At the DFT-HSE06 level, BaSiTe3 [C2/m] shows an average distance from the Te site to the atoms in its nearest-neighbour shell of 2.502 Å.
According to DFT-HSE06, La4N2Te3 [C2/c] has an average distance from the Te site to the atoms in its nearest-neighbour shell of 3.632 Å.
At the DFT-r2SCAN level, Sr2ThLi2Te5 (strontium thorium lithium telluride) [C2/m] shows an average distance from the Te site to the atoms in its nearest-neighbour shell of 3.225 Å.
At the DFT-HSE06 level, Ba3SrAg4Te6 [Cm] shows an average distance from the Te site to the atoms in its nearest-neighbour shell of 3.069 Å.